Task: estimate the r²SCAN+rVV10 result for PbSrK2Cl6 [P2_1/c].
Answer: mean Bader basin volume (K) 21.8 Å³, mean Bader basin volume (Sr) 18.5 Å³, mean Bader basin volume (Pb) 23.9 Å³ and mean Bader basin volume (Cl) 36.8 Å³

Task: estimate the r2SCAN result for GdSiO [R-3m].
Answer: bulk modulus 109 GPa